Computed values

Task: estimate the r2SCAN molecular dynamics result for the recoil ejection of HfBr2 from the surface of initially bare monoclinic HfO2(-111), then modified (O replaced by 2 Br: 3.1 per nm²) (kick along the outward normal to the group HfBr2 as a whole with ligands that it shared with its neighbours, which has 4 Hf-O and 3 Br-Hf bonds to the surface and whose Hf lies 2.50 Å below the highest atom, 1.31 nm² cell at 0 K, one trajectory after a recoil of 30.62 eV, the departing fragment being the kicked atoms with any ligands that hung on them, less any that have broken away).
Answer: normal-component kinetic energy of the leaving fragment at 13.89 fs 28.03 eV, normal-component kinetic energy of the leaving fragment at 25.18 fs 24.70 eV, normal-component kinetic energy of the leaving fragment at 39.43 fs 20.96 eV, normal-component kinetic energy of the leaving fragment at 54.51 fs 17.67 eV, normal-component kinetic energy of the leaving fragment at 70.46 fs 14.44 eV and normal-component kinetic energy of the leaving fragment at 90.18 fs 10.65 eV